Task: estimate the DD-PBE0 on HSE06 geometries result for Ge on Si's site next to S on O's site in alpha-quartz SiO2 (P3221) (charge -1, spin 1/2, about C1 symmetry, nucleus: S with 1 Si at 2.03 Å and 1 Ge at 2.39 Å, part of the defect, 2.39 Å from the atom with the most spin) (remark: a lower, rearranged state exists).
Answer: ³³S quadrupolar coupling constant CQ 20.4 MHz and Voronoi spin population of the atom 0.307 electrons

Q: What does r²SCAN on HSE06 geometries give for a nearest-neighbor Nb_{Hf}–S_{O} pair in baddeleyite-type hafnium oxide (charge -1, spin 1, on the O site with 3 Hf at a mean 2.08 Å, about C1 symmetry, nucleus: S with 1 Nb at 2.34 Å, 3 Hf at 2.37 to 3.06 Å and 1 O at 2.69 Å, part of the defect, 2.34 Å from the atom with the most spin)?
A: The ³³S quadrupolar coupling constant CQ is -6.92 MHz and the Voronoi spin population of the atom is 0.054 electrons.

Task: estimate the DD-PBE0 on HSE06 geometries result for the complex formed by a sulfur dopant on a carbon site and a vanadium dopant on a silicon site in 4H-silicon carbide (P63mc) (4H polytype, charge +1, spin 1, on the quasi-cubic site of C and the quasi-cubic site of Si, about C3v symmetry, nucleus: S with 3 Si at 2.18 Å and 1 V at 2.31 Å, part of the defect, 2.31 Å from the atom with the most spin).
Answer: ³³S quadrupolar coupling constant CQ 7.10 MHz and Voronoi spin population of the atom 0.040 electrons

Task: estimate the HSE06 result for a nearest-neighbor Pt_{Si}–S_{Si} pair in Si (silicon) (charge +1, spin 1/2, about C1 symmetry, nucleus: S with 3 Si at 2.33 Å and 1 Pt at 2.45 Å, part of the defect, 2.45 Å from the atom with the most spin).
Answer: ³³S quadrupolar coupling constant CQ 15.7 MHz, asymmetry parameter of the electric-field-gradient (EFG) tensor 0.01, Voronoi spin population of the atom 0.022 electrons, local s-channel spin population (PAW-sphere projection) -0.001 electrons, site-projected net spin of p character (PAW sphere) -0.005 electrons and d contribution to the site's PAW-sphere spin magnetisation 0.005 electrons

Task: estimate the PBEsol on HSE06 geometries result for a nearest-neighbor Fe_{Ga}–S_{N} pair in GaN (gallium nitride) (charge +1, spin 5/2, about C3v symmetry, nucleus: S with 3 Ga at 2.26 Å and 1 Fe at 2.29 Å, part of the defect, 2.29 Å from the atom with the most spin).
Answer: ³³S quadrupolar coupling constant CQ 1.19 MHz and Voronoi spin population of the atom 0.151 electrons